Within r2SCAN, Ti6AgSb2 (P-62m) is found to have a number of electrons in occupied 5p states per Sb atom of 3.8 and a DOS-weighted average of E − E_F over occupied Sb 5p states of -3.85 eV.
La6Ir4Ag intermetallic (Cmcm) was studied in r2SCAN, where its Drude plasma energy ħΩ_p equals 2.47 eV, its square root of the mean-square Fermi velocity equals 3.53 ×10⁵ m/s, its bulk resistivity × electron mean free path equals 30.8 ×10⁻¹⁶ Ω m², its ω_p,min equals 2.04 eV, its maximum Drude plasma frequency equals 3.01 eV and its product of bulk resistivity and mean free path (ρ_0λ) along the optimal axis equals 20.7 ×10⁻¹⁶ Ω m².
Within r2SCAN, Ag2CuCdCl6 (P1) is found to have an electron density-of-states effective mass of 10 m_0, an effective density of states in the conduction band at room temperature of 8e+20 cm^-3, a ΔE to next CB (same spin) of 1.99 eV, an effective mass of holes of 15 m_0, a density of states effective mass of holes of 12 m_0 and an effective density of states at the valence band edge at room temperature of 1.1e+21 cm^-3.
Within r²SCAN+U, TiP3O9 (Cc) is found to have a Ti-site V_zz of 8.82 ×10²¹ V/m², an EFG asymmetry parameter η at the Ti site of 0.06, a Ti quadrupolar coupling constant C_Q (absolute value) of 52.7 MHz and a Ti NQR frequency ν_NQR (highest line) of 11.3 MHz.